First-principles data

(H3O)2ZrF6 (C2/c) by r²SCAN+rVV10 → K0 38 GPa
BiCrBO5 (C2/c) by r²SCAN+U → 2p orbital population per B atom (occupied states) 1.0, normalized first moment of the occupied B 2p projected density of states about EF -6.00 eV, 2p orbital population per O atom (occupied states) 4.9, normalized first moment of the occupied O 2p projected density of states about EF -3.96 eV
Ca8RhZn2 (C2/m) by DFT (r2SCAN) → K0 26 GPa
Sr2CoGaN (P4/mmm) by DFT (r2SCAN) → absorption cross section per particle volume (C_abs/V) for a small sphere immersed in water, 400 to 700 nm 24 μm²/μm³, absorption cross section per particle volume (C_abs/V) for a small sphere immersed in water, 700 to 1350 nm 10 μm²/μm³